Computed values

DFT-r2SCAN predicts that orthorhombic LaBi₂RuO₈ in Cmmm, no. 65 has a mean net atomic charge of La from Bader analysis of 2.21 e, a mean net atomic charge of Bi from Bader analysis of 2.04 e, a mean net atomic charge of Ru from Bader analysis of 2.29 e and a mean net atomic charge of O from Bader analysis of -1.07 e.